{"compound": "trigonal Ti2Ni12Si7", "space_group": "No. 147", "method": "HSE06", "remark": "doubtful: it includes the strain energy of another functional's geometry", "heat of formation [eV atom⁻¹]": -0.61}